Simulation summary

With r²SCAN+U, by a search for non-collinear orders, we obtain for CaFeSi2O6 (space group C2/c, monoclinic) a M_tot (noncollinear) of 0.00 μB per formula unit. Calculations on Hf2ZrN4 (space group Cmcm, orthorhombic) with r²SCAN yield a ΔHf of -1.86 eV per atom. Calculations on Na2NiSe2 (space group Cmc21, orthorhombic) with r²SCAN yield a shear modulus of 17 GPa and a Young modulus of 44 GPa. Calculations on SrPt2B (space group P6222, hexagonal) with r²SCAN yield an average volume per atom of 17.4 Å³ per atom. With r²SCAN, we obtain for Sc2Mg2Co (space group I4/mmm, tetragonal) a ΔHf of -0.19 eV per atom. With r²SCAN+rVV10, we obtain for the (112) surface of CuMgInTe3 (space group Cm) a surface energy γ of 0.48 J/m^2. Calculations on Hf2Zn3 (space group Cmcm, orthorhombic) with r²SCAN yield a volumetric mass density of 10.72 g/cm^3, a formation energy ΔEcp relative to the most competing phases of 20 meV/atom, an energy of cohesion of 3.70 eV per atom and a N(EF) of 0.63 per eV per atom. Calculations on ordered GaSb0.75P0.25 (space group P-43m, cubic) with r²SCAN+rVV10 yield an average volume per atom of 26.1 Å³ per atom. With r²SCAN, we obtain for RhPt5 (space group C2/m, monoclinic) (no spin) a volumetric mass density of 19.85 g/cm^3, an energy of cohesion of 5.65 eV per atom and a N(EF) of 2.009 per eV per atom. Calculations on a (110)-oriented surface of chalcopyrite zinc silicon arsenide with r²SCAN+rVV10 yield a surface energy γ of 0.91 J/m^2. Calculations on Sc4Ir3 (space group R-3m) with r²SCAN yield a net magnetic moment μ of 0.00 μB/atom. Calculations on ordered In0.2Al0.8Sb (space group Imm2, orthorhombic) with a photovoltaic cell's simulation (drift-diffusion, with HSE06's gap and AMSET on r²SCAN's bands) yield a η_cell under solar irradiation of 9.3 %, a fill factor (FF) under sunlight of 77 %, a short-circuit responsivity under the solar spectrum of 166 mA/W and a Voc (solar illumination) of 0.72 V. Calculations on SrCaAl4O8 (space group P21) with diffusion Monte Carlo on cohesion (with LDA's fixed nodes, against r²SCAN) yield a ΔE_coh (DMC − DFT) of -0.03 eV per atom. Calculations on a (10-11)-oriented surface of HfPdAs (space group P-62m, hexagonal) with r²SCAN yield a surface energy γ of 1.15 J/m^2. Calculations on Sn4S5 (space group C2/m, monoclinic) (start: HSE06) with G0W0 from HSE06 yield a minimum direct G0W0 band gap (HSE06 starting point) of 1.50 eV and an excess of the smallest direct quasiparticle bandgap over the fundamental one in one-shot GW from HSE06 of 0.00 eV. With r²SCAN+U, we obtain for Pb2WO5 (space group C2/m) a net magnetic moment μ of 0.00 μB/atom. With r²SCAN+rVV10, we obtain for Rb2TcCl6 (space group Fm-3m) a ΔHf of -1.75 eV per atom. Experimentally, Ca3N2 (α, anti-bixbyite, Ia-3) has a band gap of 1.55 eV. With r²SCAN, we obtain for beta-calcium nitride a computed band gap of 1.22 eV. With a learned potential, Reuss's bound at 300 K, on a structure that the potential relaxed and DFT didn't, we obtain for La2InGa2 (space group Cmmm, orthorhombic) a Reuss bulk modulus at room temperature from a machine-learning interatomic potential of 53.6 GPa. Calculations on PtIn2 (space group Fm-3m) with r²SCAN yield a ΔHf of -0.61 eV per atom. Calculations on LuPdGe (space group P-62m) with r²SCAN yield a ΔHf of -0.98 eV per atom. Calculations on SrPd3Zn2 (space group P6/mmm) with r²SCAN yield a net magnetic moment μ of 0.00 μB/atom. Calculations on Y3Ni3Ga8 (space group Cm, monoclinic) with r²SCAN yield a ΔHf of -0.60 eV per atom. With r²SCAN, we obtain for TiNiB3 (space group Cmcm, orthorhombic) a bulk modulus K of 260 GPa. With r²SCAN+rVV10, we obtain for Th4AlAs3 (space group P2/c, monoclinic) a volumetric mass density of 8.84 g/cm^3, an energy of cohesion of 5.95 eV per atom and a N(EF) of 0.47 per eV per atom. With GGA-PBEsol, we obtain for Ti3Ir3Al2 (space group R3m, rhombohedral) a volumetric mass density of 11.21 g/cm^3, a formation energy ΔEcp relative to the most competing phases of 46 meV/atom and a N(EF) of 0.32 per eV per atom. Calculations on a (411)-oriented surface of Pd4Au4Cd (space group I4/mmm, tetragonal) with r²SCAN yield an E_vac − EF of 4.97 eV. With r²SCAN, we obtain for MoRhP (space group Pnma, orthorhombic) a mean linear thermal expansion coefficient at room temperature within the full quasi-harmonic approximation (r2SCAN) of 7.2 ×10⁻⁶ K⁻¹ and a proportion of the positive part of the thermal expansion coefficient α at room temperature cancelled by phonons with Grüneisen parameter γ < 0, from the r2SCAN functional of 0.00 %. Calculations on Ti5TaC6 (space group C2/m, monoclinic) with r²SCAN yield a shear modulus of 210 GPa and a Young modulus of 502 GPa. Calculations on ScB3O6 (space group C2) with r²SCAN yield a bulk modulus K of 80 GPa. With r²SCAN, we obtain for NiCuAl (space group Cmcm, orthorhombic) a ΔHf of -0.41 eV per atom. Calculations on a (01-15)-oriented surface of Mg2FePtO6 (space group R3, rhombohedral) with r²SCAN (remark: may be polar) yield a surface energy γ of 1.20 J/m^2.